Computed values

We ran r²SCAN, with a core hole on CoPS [Pbca, no. 61] (element: P) and found that its site-averaged phosphorus 2p3/2 XPS binding energy calculated with a core hole is 128.54 eV and its range of P 2p3/2 core-level binding energies across sites is 0.00 eV.